{"formula": "V6WGe", "sg": "Pm-3", "xc": "DFT (r2SCAN)", "bare intraband plasma frequency ħω_p [eV]": 2.44, "energy of the lowest plasmon mode [eV]": 21.68, "−ε1/ε2 at 633 nm": 0.15, "solar absorptance of an opaque sample [%]": 34, "visible light transmission (VLT) through a 10 nm film [%]": 16, "average interband ε₂ between 800 and 2500 nm": 77}